Formula, Space group, Method, Nearest neighbours (Ti–C) [Å], Nearest neighbours (Ti–O) [Å], Nearest neighbours (Ti–In) [Å]
Ti6In2CO, Fm-3m, r2SCAN, 2.11, 2.11, 2.98